Mn5Si3-type Y5Si3 by r2SCAN+rVV10 -> mass density 4.47 g/cm^3, energy above the convex hull of competing phases -53 meV atom⁻¹, E_coh per atom 5.32 eV atom⁻¹, DOS at the Fermi level 0.51 per eV per atom [experimental value: density 4.514 g/cm³ (X-ray)]